First-principles data

- CsRbNa2Cd2O4 (space group Cm): PBEsol (remark: doubtful) directionally averaged hole effective mass (harmonic mean) 2.413 m0
- AgCa8Cd3 (space group P422): r²SCAN D(E) averaged from about 0.4 eV below to about 0.4 eV above EF 0.781 states/eV per atom
- TaNbSi3C5 (space group P3m1), at 1.5 GPa: PET-OMat-S (machine-learned potential) mean atomic volume 12.0 Å^3/atom
- KLi2SeCl (space group I4mm): PBEsol electron band mass 0.40 m0
- BrClH2K4 (space group P2/m), biaxially strained by -3% in the (001) plane: PET-OMat-S (machine-learned potential) (remark: without LO-TO splitting) maximum zone-center phonon frequency (no LO-TO splitting) 610 cm^-1
- ordered Sc0.25In0.25Al0.5N (space group P-4m2), biaxially strained by +1.6% in the (001) plane: vdW-DF-cx elastic strain energy 2.992 meV/atom, mean biaxial stress (tension positive) 2.276 GPa
- CdSc2Si2 (space group P4/mbm): PET-OMAD-S (machine-learned potential) mean atomic volume 18.0 Å^3/atom
- Sr4Al6O12Te (space group I-43m): PBEsol (remark: without LO-TO splitting) maximum zone-center phonon frequency (no LO-TO splitting) 924 cm^-1
- Ge4PbS2Se3 (space group R3m): r²SCAN (remark: without LO-TO splitting) maximum zone-center phonon frequency (no LO-TO splitting) 257 cm^-1
- As2MgO6 (space group P-31m): PBEsol (remark: without LO-TO splitting) maximum zone-center phonon frequency (no LO-TO splitting) 726 cm^-1
- ZnPbSn2P3Sb (space group P1), -1% biaxial strain in the (100) plane: PET-OMAD-S (machine-learned potential) elastic strain energy 0.827 meV/atom, mean biaxial stress (tension positive) -0.428 GPa
- LiPSr (space group P4/nmm): r²SCAN electron band mass 0.26 m0
- CaCdHf2O6 (space group Imm2): LDA directionally averaged hole effective mass (harmonic mean) 1.698 m0
- AgW2 (space group Fmmm): SCAN (remark: doubtful: it includes the strain energy of another functional's geometry) enthalpy of formation 0.47 eV per atom
- BaFNiP (space group P4/nmm): BEEF-vdW mean atomic volume 19.3 Å^3/atom
- Sc4AsSb3 (space group Cmmm): r²SCAN D(E) averaged from about 0.2 eV below to about 0.2 eV above EF 0.139 states/eV per atom